beta-strontium dibromide (Fm-3m, #225) by r2SCAN+U, at the ground state's structure => estimated depth of Eu²⁺'s 5d level below the conduction band 1.14 eV